Calculated properties

amorphous InGaZnO_x (In/Ga/Zn molar ratio 1/1/4), O atom (bonded to 2 In and 2 Zn; 3.98 Å from the defect) at interstitial H (charge -1; as H on metal; nearest metals Zn at 1.8 Å, Ga at 1.8 Å, Zn at 2.2 Å, Zn at 2.5 Å and Zn at 2.7 Å) by LAK on r²SCAN geometries (remark: such values missed their lab check; a learned potential made the glass; usually not the lowest form at this charge) → C_Q(¹⁷O) 2.26 MHz
Mo3Si (trimolybdenum silicide) in Pm-3n, He bound to the Mo vacancy by r2SCAN meta-GGA (remark: not checked against measurements) → base-10 logarithm of the number of vacancies per host atom needed to bind half of the helium atoms at 100 °C -56.7, base-10 logarithm of the number of vacancies per host atom needed to bind half of the helium atoms at 400 °C -31.4, base-10 logarithm of the number of vacancies per host atom needed to bind half of the helium atoms at 800 °C -19.7
near-interfacial V_O in an amorphous La2O3/SiO2 bilayer, both layers amorphous, 6.1 Å into the a-La2O3 from interface 1 by TASK (remark: one site in one model; a nearby site is lower; a lower state of another sort isn't counted; includes a wider rearrangement of the stack; a lower structure may be missing; the same calculation in HSE06 missed its lab check) → (+2/+1) charge transition level above the a-La2O3 VBM 2.93 eV
c-diindium trioxide, complex of a H interstitial and Zn at the In position (H_i–Zn_In), 6-fold O-coordinated In site, mean distance 2.19 Å, total magnetic moment 1 μB for q = +1 and 0 μB for q = 0, metastable configuration for q = 0 by r2SCAN meta-GGA (remark: from an extrapolated curve; such values missed their lab check) → E(q = +1, R_eq of q = 0) − E(q = +1, R_eq of q = +1) 0.42 eV, S_HR in charge state +1, from the geometry of charge state 0 9.5